DFT results

(1 1 0)-oriented zinc-blende ZnS surface, 5.8 Å film / RPBE (remark: doubtful: it includes the strain energy of another functional's geometry) / E_surf: 0.43 J/m2
(1 1 1)-oriented B32 LiCd surface, 15.5 Å film / DFT-PBE / E_surf: 0.61 J/m2
(1 0 0)-oriented TiW2 surface in C2/m, 15.7 Å film / EAM (force field) / E_surf: 2.24 J/m2
(1 1 0)-oriented TiSnS4 surface in Imma, 12.5 Å film / DFT-PBE (remark: doubtful: it includes the strain energy of another functional's geometry) / E_surf: 0.27 J/m2
TiIrSi2 in Pmn21, (100) surface, 5.9 Å film / PW91 (remark: doubtful: it includes the strain energy of another functional's geometry) / E_surf: 1.43 J/m2
(1 0 0)-oriented α-tungsten diphosphide surface, 14.8 Å film / DFT-PBEsol / E_surf: 1.80 J/m2
(1 0 0)-oriented NaMnP surface in P4/nmm, 7.5 Å film / SevenNet-l3i5 (machine-learned potential) / E_surf: 0.80 J/m2
(11-20)-oriented WMoN2 surface in P3m1, 5.8 Å film / DFT-PBE (remark: doubtful: it includes the strain energy of another functional's geometry) / E_surf: 1.36 J/m2
(11-20)-oriented CeNiAs surface in P63/mmc, 8.1 Å film / DFT-PBEsol / E_surf: 1.57 J/m2
(10-10)-oriented CsInI2 surface in P-3m1, 13.4 Å film / DFT-r2SCAN (remark: doubtful: it includes the strain energy of another functional's geometry) / E_surf: 0.08 J/m2
Ga3AsSb2 in Imm2, (010) surface, 12.9 Å film / PET-OMAD-S (machine-learned potential) / E_surf: 0.51 J/m2
(11-20)-oriented w-indium(III) nitride surface, 8.8 Å film / DFT-PBEsol / E_surf: 1.45 J/m2